CoCu (P-6m2) / DFT-PBEsol / lattice constant a: 2.458 Å / lattice constant c: 4.166 Å / density: 9.329 g/cm³ / mean distance to the nearest neighbour: 2.458 Å / shortest distance between two atoms: 2.458 Å
Li$_{2}$PbGeSe$_{4}$ (I$\bar{4}$, tetragonal) / DFT-PBEsol / lattice constant a: 6.028 Å / lattice constant c: 12.04 Å
ordered Hf$_{0.5}$Ti$_{0.5}$N (P4/mmm, tetragonal) / DFT-r2SCAN / lattice constant a: 3.113 Å / lattice constant c: 4.391 Å
Zr3CN (R3c), S substituting for C, 25% S / DFT-PBE / lattice constant a: 5.772 Å / lattice constant c: 16.10 Å / mean distance from the doped site to its 6 nearest neighbours: 2.483 Å / change in volume per atom: 3.398 %
rock-salt InSe (Fm$\bar{3}$m, cubic) / DFT-r2SCAN / lattice constant a: 5.869 Å / density: 6.367 g/cm³ / mean distance to the nearest neighbour: 2.935 Å / mean distance from Se to its 6 nearest neighbours: 2.935 Å; vs measured: InSe (phase not stated): density = 5.55 g/cm³
NaLaO$_{2}$ (I4$_{1}$/amd, tetragonal) / DFT-PBEsol / lattice constant a: 4.768 Å / lattice constant c: 11.36 Å / density: 4.987 g/cm³ / mean distance to the nearest neighbour: 2.417 Å / shortest distance between two atoms: 2.417 Å; vs measured: a = 4.8, c = 11.29 Å (α-LiFeO2 type)
CsSnI$_{3}$ (P4/mbm, tetragonal) / DFT-PBE / lattice constant a: 8.748 Å / lattice constant c: 6.393 Å / density: 4.292 g/cm³ / mean distance to the nearest neighbour: 3.341 Å / mean distance from Sn to its 6 nearest neighbours: 3.182 Å; vs measured: a = 8.718, c = 6.191 Å (tetragonal perovskite, 350 K)
GaAs (P3m1, trigonal), substitutional Fe impurity at the Ga site, site fraction 1/18 / DFT-PBEsol / lattice constant a: 4.002 Å / lattice constant c: 6.595 Å / mean distance from the doped site to its 4 nearest neighbours: 2.368 Å / change in volume per atom: -0.566 %
ordered YSc$_{2.5}$In$_{0.5}$N$_{4}$ (Cmmm, orthorhombic), substitutional Zr impurity at the Y site (site 2 of 2), 25% Zr substitution / DFT-r2SCAN / lattice constant a: 6.543 Å / lattice constant b: 9.198 Å / lattice constant c: 6.532 Å / mean distance from the doped site to its 6 nearest neighbours: 2.232 Å / change in volume per atom: -1.563 %
ordered W$_{0.5}$Mo$_{0.5}$Si$_{2}$ (C2/m, monoclinic) / DFT-PBEsol / lattice constant a: 8.450 Å / lattice constant b: 3.198 Å / lattice constant c: 6.396 Å / density: 8.139 g/cm³ / mean distance to the nearest neighbour: 2.592 Å / β of the conventional cell: 112.2 °
Ir$_{3}$Rh (I4/mmm, tetragonal) / DFT-PBEsol / lattice constant a: 3.816 Å / lattice constant c: 7.638 Å / density: 20.29 g/cm³ / mean distance to the nearest neighbour: 2.699 Å / shortest distance between two atoms: 2.699 Å
TiOHCl (Pmm2, orthorhombic), substitutional S impurity at the Cl site, 25% S substitution / DFT-PBE / lattice constant a: 3.064 Å / lattice constant b: 3.060 Å / lattice constant c: 5.482 Å / mean distance from the doped site to its 4 nearest neighbours: 2.307 Å / change in volume per atom: -0.968 %